Calculated properties

Q: What does DFT (r2SCAN) give for Zn2Ru4Fe2Mo2TiSb(001) surface (I4/mmm)?
A: The work function is 4.1 eV.

Q: What does r²SCAN+rVV10 give for GaSiAsO5 (P1)?
A: The calculated band gap is 4.4 eV.

Task: estimate the r²SCAN+rVV10 result for PbSiH3 (P-3m1).
Answer: formation energy 0.1 eV/atom

Task: estimate the r²SCAN+rVV10 result for As2TeS2 (P21/c).
Answer: formation energy -0.1 eV/atom

Q: What does r²SCAN+rVV10 give for MoMn2As2 (C2/m)?
A: The formation energy is -0.3 eV/atom.

Q: What does r²SCAN+U give for MnNiLa2O6 (C2)?
A: The volume is 12 Å³/atom.

Q: What does r²SCAN+U give for NiFeO(PO4) (Pnma)?
A: The magnetic moment is 0.0 μB/atom.

Q: What does DFT (r2SCAN) give for Sn12Fe4YCa3 (Pm-3n)?
A: The volume is 23 Å³/atom.

Task: estimate the DFT (r2SCAN) result for Co9MnHf6Si2 (P-3m1) (remark: the magnetic order is undecided).
Answer: magnetic moment 0.3 μB/atom

Q: What does DFT (r2SCAN) give for the (010) surface of MgCoNi (Imma)?
A: The surface energy is 1.9 J/m2.

Task: estimate the DFT (r2SCAN) result for Mn3TiN3 (P2/m).
Answer: volume 11 Å³/atom

Q: What does DFT (r2SCAN) give for W3Ge2 (C2/m)?
A: The volume is 19 Å³/atom.

Q: What does r²SCAN+rVV10 give for Pb2CsBSe4 (R3)?
A: The formation energy is -0.6 eV/atom.

Q: What does DFT (r2SCAN) give for BeCrN2 (R3m)?
A: The density is 4.88 g/cm³, the energy above competing phases is 168 meV/atom and the cohesive energy is 4.99 eV/atom.

Task: estimate the hybrid DFT (HSE06) result for Cs12P4O3Se5S8 (P1).
Answer: calculated band gap 3.3 eV

Task: estimate the DFT (r2SCAN) result for Be5Mn2Nb4Si (Amm2).
Answer: bulk modulus 155 GPa